compound; system; method; remark; result
1,3-dimethylimidazol-2-ylidene adsorbed on hydroxylated α-Al2O3(0001), with 15.3 bridging OH per nm²; coverage 0.73 per nm², intact; r2SCAN+rVV10; -; shortest adsorbate-surface C(ads)···H(surf) contact (non-bonded) 1.82 Å
CH2F2 adsorbate on Si(111) with a complete Si–H termination layer; coverage 0.87 × 10¹⁴ cm⁻², molecular state; r2SCAN+rVV10; -; "shortest adsorbate-surface C(ads)···H(surf) contact (non-bonded) 2.85 Å; largest adsorption-induced change in C-F bond length 0.004 Å; largest adsorption-induced change in C-H bond length 0.001 Å"
hexane adsorbed on α-cristobalite SiO2(101) with 4.9 single silanols per nm²; coverage 0.61 × 10¹⁴ cm⁻², molecular state; r2SCAN+rVV10; -; shortest adsorbate-surface C(ads)···H(surf) contact (non-bonded) 2.62 Å
TiN(111) with 1 ML NH on the next N sites and adsorbed HCHO; coverage 1.08 × 10¹⁴ cm⁻², molecular state; r2SCAN+rVV10; an idealized termination; "shortest adsorbate-surface C(ads)···H(surf) contact (non-bonded) 2.38 Å; largest adsorption-induced change in C-O bond length 0.009 Å; largest adsorption-induced change in C-H bond length -0.001 Å"
SiMe3(OMe) adsorbed on diamond(100)-(2×1), with one H on each dimer atom; coverage 0.99 per nm², intact; r2SCAN+rVV10; -; shortest adsorbate-surface C(ads)···H(surf) contact (non-bonded) 2.71 Å